DFT results

N$_3$NbTa$_2$ [Pmm2], neutral tantalum vacancy defect (site 3 of 3), 24-site supercell
functional: PBE
density of states within about 0.4 eV of the Fermi level: 0.260 states/eV per atom

B27 titanium monosilicide, substitutional tin impurity at the silicon site, on 1 of 16 sublattice sites
functional: PBEsol
density of states within about 0.4 eV of the Fermi level: 0.416 states/eV per atom

NbMoSSe3 [P3m1], P substituting for S, 1 in 4
functional: r2SCAN+D3(BJ)
density of states within about 0.4 eV of the Fermi level: 0.327 states/eV per atom

Ge$_3$Mo$_2$Si$_5$W$_2$ [Amm2], substitutional tin impurity at the tungsten site (next to 3 Ge and 7 Si), doped with 25% tin
functional: PBEsol
density of states within about 0.4 eV of the Fermi level: 0.358 states/eV per atom

Ni$_3$Pb$_2$Se$_2$ shandite, substitutional gallium impurity at the lead site (8-fold site), doped with 25% gallium
functional: MS2
remark: doubtful
density of states within about 0.4 eV of the Fermi level: 0.431 states/eV per atom
spin polarisation near the Fermi level: -32.98 %
net spin moment of the cell: 1.981 μB
largest spin moment on one atom: 0.457 μB

C11b NbSi2 [I4/mmm], Re substituting for Nb, 1 in 9
functional: LDA
density of states within about 0.4 eV of the Fermi level: 0.302 states/eV per atom

W2MoSi6 [Fmmm]
functional: PBE
density of states within about 0.4 eV of the Fermi level: 0.127 states/eV per atom

CMoTi [P3m1], substitutional boron impurity at the carbon site, on 1 of 9 sublattice sites
functional: vdW-DF
density of states within about 0.4 eV of the Fermi level: 0.650 states/eV per atom

Ni2PtPd3Si3 [Amm2]
functional: LDA
density of states within about 0.4 eV of the Fermi level: 0.256 states/eV per atom

Al$_{12}$W [Im$\bar{3}$], substitutional gallium impurity at the aluminum site, on 1 of 24 sublattice sites
functional: PBEsol
density of states within about 0.4 eV of the Fermi level: 0.330 states/eV per atom

Nb$_3$O$_6$Sr [R3m]
functional: PBEsol
density of states within about 0.4 eV of the Fermi level: 0.438 states/eV per atom

BaCaGa4P4 [P-3m1], neutral Ca interstitial, 30-atom cell
functional: r2SCAN+SOC
density of states within about 0.4 eV of the Fermi level: 0.186 states/eV per atom

Ti4V4Mn4Fe3Co [I4mm]
functional: PBEsol
density of states within about 0.4 eV of the Fermi level: 0.615 states/eV per atom
energy of mixing from TiVMnFe and TiVMnCo in the P4mm structure: 0.608 meV/atom

Hf$_2$S$_2$SeTe [P3m1], neutral sulfur vacancy defect (site 2 of 4), 36-site supercell
functional: optB88-vdW
remark: doubtful
density of states within about 0.4 eV of the Fermi level: 0.253 states/eV per atom

MnSiTa [P31m], substitutional arsenic impurity at the silicon site (next to 6 Mn and 3 Ta), on 1 of 9 sublattice sites
functional: revPBE
density of states within about 0.4 eV of the Fermi level: 0.682 states/eV per atom
spin polarisation near the Fermi level: 12.19 %
net spin moment of the cell: 5.649 μB
largest spin moment on one atom: 0.742 μB

hexagonal palladium silicide
functional: rVV10
density of states within about 0.4 eV of the Fermi level: 0.228 states/eV per atom